Computed values

Crystal & Space group & Case & Method & Remark & Result \\
\hline
SiO$_{2}$ on Si$_{0.75}$Ge$_{0.25}$(110) biaxially strained to the Si lattice constant & - & O atom (bonded to 1 H at 0.97 Å and 2 Si at 1.74 to 1.87 Å; bonded to the added H; 1.0 Å into the amorphous SiO2 from the interface) at interstitial H (charge +1; 1.2 Å into the amorphous SiO2 from the interface) in a stack & PBEsol ΔSCF on HSE06 geometries & atoms' shifts narrowly missed their lab check; one small model of the interface & core-level O 1s binding-energy shift (relative to the same atom without the defect) 3.05 eV; initial-state part of the O 1s shift (relative to the same atom without the defect) 2.88 eV; final-state (screening) part of the O 1s shift (relative to the same atom without the defect) 0.17 eV \\
hexagonal La2O3 & P-3m1 & Y on La's site next to interstitial O, charge 0, on the O site with 6 La at 2.73 Å, atom: O with 1 O at 1.46 Å, 1 Y at 2.32 Å and 3 La at 2.49 to 3.12 Å, part of the defect & r2SCAN ΔSCF & such values missed their lab check & core-level O 1s binding-energy shift (relative to the mean over O's sites in the perfect crystal) 2.78 eV; initial-state part of the O 1s shift (relative to the mean over O's sites in the perfect crystal) 2.35 eV; final-state (screening) part of the O 1s shift (relative to the mean over O's sites in the perfect crystal) 0.43 eV \\
SiO$_{2}$ on (001) silicon & - & O atom (bonded to 2 Si at 1.64 to 1.65 Å with an angle of 153°; 3.9 Å from the defect's centre; 0.3 Å into the Si from the interface) at a Si dangling bond (backed by three Si, a model of the Pb1 centre) with added S (charge 0; spin moment 1 μB; 0.3 Å into the Si from the interface) in a stack & r2SCAN ΔSCF on HSE06 geometries & atoms' shifts narrowly missed their lab check; one small model of the interface; the mean of any spin-split line; includes this model's interface dipole & core-level O 1s binding-energy shift (relative to the mean line inside the amorphous SiO2 without the defect) -1.38 eV \\
non-crystalline In–Ga–Zn oxide with [In]:[Ga]:[Zn] = 1:1:2 & - & O atom (neighbours Ga at 1.84 Å (which has 4 O), Ga at 1.88 Å (4 O), Zn at 1.95 Å (4 O)), defect-free, quenched sample 7 & HSE06 ΔSCF on r2SCAN geometries & not checked against measurements; a learned potential made the glass & core-level O 1s binding-energy shift (relative to its element's mean in the defect-free film) 0.47 eV \\
monoclinic HfO2 & P21/c & Lu on Hf's site next to a vacancy of O, charge +1, on the O site with 3 Hf at 2.04 to 2.14 Å, atom: O with 2 Hf at 1.99 to 2.10 Å and 1 Lu at 2.21 Å, 2.2 Å from the defect & PBEsol ΔSCF on r2SCAN geometries & such values missed their lab check & core-level O 1s binding-energy shift (relative to the same site in the perfect crystal) 0.21 eV; core-level O 1s binding-energy shift (relative to the mean over O's sites in the perfect crystal) -0.03 eV \\
amorphous In-Ga-O with In:Ga = 1:1 & - & O atom (of a hydroxyl; neighbours Ga at 1.92 Å (which has 4 O), Ga at 1.98 Å (4 O); H at 0.977 Å; 0.98 Å from the defect) at interstitial H (charge +1; as a hydroxyl; nearest metals Ga at 2.4 Å, Ga at 2.5 Å, Ga at 2.5 Å, Ga at 2.6 Å and In at 3.2 Å) & HSE06 ΔSCF on r2SCAN geometries & a learned potential made the glass; without the cell's charged background, about 0.2 eV higher per unit of positive charge & core-level O 1s binding-energy shift (relative to its element's mean in the defect-free film) 1.87 eV \\
a-SiO$_{2}$-coated a-InGaZnO$_{4}$ & - & O atom (bonded to 2 Ga at 1.83 Å with an angle of 139°; 2.9 Å from the defect's centre; 3.0 Å into the amorphous InGaZnO4 from the interface) at an O vacancy with 2 N in place of 2 O beside it (charge 0; 1.0 Å into the amorphous InGaZnO4 from the interface) in a stack & HSE06 ΔSCF & atoms' shifts narrowly missed their lab check; one small model of the interface; includes a wider rearrangement of the stack & core-level O 1s binding-energy shift (relative to the same atom without the defect) -0.42 eV \\
amorphous In-Zn oxide (In:Zn = 1:3) & - & O atom (neighbours Zn at 1.90 Å (which has 3 O), Zn at 1.95 Å (4 O), Zn at 2.02 Å (4 O), Zn at 2.16 Å (5 O); 2.62 Å from the defect) at an O vacancy holding one H (charge -1; as H on metal; the missing O was bonded to 2 In and 1 Zn; nearest metals Zn at 1.9 Å, In at 2.1 Å, In at 2.2 Å, Zn at 2.6 Å and Zn at 2.9 Å) & LAK ΔSCF on r2SCAN geometries & not checked against measurements; a learned potential made the glass; it may ionize in a larger cell; metals trap two of the electrons, and in HSE06 such forms are almost never as stable as charge +1; without the cell's charged background, about 0.2 eV higher per unit of positive charge & core-level O 1s binding-energy shift (relative to its element's mean in the defect-free film) 0.10 eV \\
amorphous Ga-Zn oxide (Ga:Zn = 1:2) & - & O atom (neighbours Ga at 1.84 Å (which has 4 O), Zn at 1.89 Å (4 O), Ga at 1.90 Å (4 O); 2.04 Å from the defect) at an O vacancy (charge +2; the missing O was bonded to 1 Ga and 2 Zn; nearest metals Zn at 1.9 Å, Ga at 2.2 Å, Zn at 2.6 Å, Ga at 3.2 Å and Ga at 3.9 Å) & LAK ΔSCF on r2SCAN geometries & not checked against measurements; a learned potential made the glass; includes a lasting rearrangement of the glass; without the cell's charged background, about 0.2 eV higher per unit of positive charge & core-level O 1s binding-energy shift (relative to its element's mean in the defect-free film) 1.21 eV \\
α-cristobalite SiO$_{2}$(101) slab with single (Q3) silanols at a coverage of 4.9 nm⁻² & - & O atom (in C5CrO5; bonded to C; accepting an H bond from O; one of 4 alike) of the adsorbed product of the step Cr(CO)6 → Cr(CO)5* + CO, coverage 0.61 per nm² & r2SCAN ΔSCF on r2SCAN+rVV10 geometries & not checked against measurements; the product may have lower forms & core-level O 1s binding-energy shift (relative to O bonded to C in gaseous Cr(CO)6) -1.08 eV; initial-state part of the O 1s shift (relative to O bonded to C in gaseous Cr(CO)6) -0.38 eV; final-state (screening) part of the O 1s shift (relative to O bonded to C in gaseous Cr(CO)6) -0.70 eV \\
a-Al$_{2}$O$_{3}$/ML-MoS$_{2}$ & - & O atom (bonded to 3 Al at 1.81 to 1.92 Å; 2.6 Å from the defect's centre; 3.2 Å into the amorphous Al2O3 from the interface) at an O dangling bond (backed by two Al) with F in place of the O (charge 0; 2.0 Å into the amorphous Al2O3 from the interface) in a stack & r2SCAN ΔSCF on HSE06+D3(BJ) geometries & atoms' shifts narrowly missed their lab check; one small model of the interface & core-level O 1s binding-energy shift (relative to the same atom without the defect) 0.14 eV \\
amorphous InGaZnO4 with 6.9 OH per nm² & - & O atom (in C7H12NOZr; bonded to H and Zr) of the adsorbed product of the step O-Zr(C5H5)(NMe2)2* + H2O → O-Zr(C5H5)(NMe2)(OH)* + HNMe2 (earlier: ZrCp(NMe2)3 binds at O-H and loses NMe2 as HNMe2), coverage 0.86 per nm² & r2SCAN ΔSCF on r2SCAN+rVV10 geometries & not checked against measurements; one small patch, and a learned potential made the glass; the surface is metastable, as it has a lower form; the product may have lower forms & core-level O 1s binding-energy shift (relative to O bonded to 2 H in gaseous H2O) -4.20 eV; initial-state part of the O 1s shift (relative to O bonded to 2 H in gaseous H2O) -1.00 eV; final-state (screening) part of the O 1s shift (relative to O bonded to 2 H in gaseous H2O) -3.20 eV \\